Computed values

## the aqueous cleavage of the Si-As bond of Si(OH)3-AsH2 (a cluster model of arsenic-doped silicon) by HF, 3 further explicit waters, etchant at 1 mol/L, associative path
PBE0-D3(BJ)/SMD//B3LYP-D4 results
remark: this method missed its lab check
reactant-complex free energy at 25 °C, referenced to the free reactants: 16.1 kJ mol⁻¹
Gibbs free energy of the first transition state (Si-F bond formation) relative to the separated reactants at 25 °C: 58.6 kJ mol⁻¹
ΔG for forming the first intermediate, an adduct, from the separate reactants at 25 °C: 39.0 kJ mol⁻¹
ΔG of TS2 vs. separated reactants (Si–As cleavage, 25 °C): 54.7 kJ mol⁻¹
relative free energy of the bond-cleaved second intermediate bearing a new group on its center (25 °C, sum of isolated reactants set to zero): 33.3 kJ mol⁻¹
free energy of the product complex with respect to the isolated reactants at 25 °C: -76.8 kJ mol⁻¹